First-principles data

formula; case; functional; remark; ⟨ε∞⟩
polar orthorhombic Hf0.5Zr0.5O2 (space group 29) with cation-site Dy at 6.25% and compensating O vacancies on 1.56% of the O sublattice; fully relaxed, single Hf15Zr15Dy2O63 SQS; r²SCAN+rVV10; not checked against measurements; 4.83